Compound	Space group	Theory	Result
Ti2N (dititanium nitride)	#194	PBEsol	density of electronic states g(E) within roughly 0.2 eV on either side of the Fermi level 1.099 states/eV per atom; direction-averaged ωp 2.943 eV; in-plane Drude plasma frequency 2.917 eV; free-carrier plasma energy in the c direction 2.994 eV; ⟨ρλ⟩ (orientational average) 11.53 10⁻¹⁶ Ω m²; basal-plane ρλ 11.15 10⁻¹⁶ Ω m²
BaZnGa	#44	r2SCAN+D3(BJ)+SOC	density of electronic states g(E) within roughly 0.2 eV on either side of the Fermi level 0.523 states/eV per atom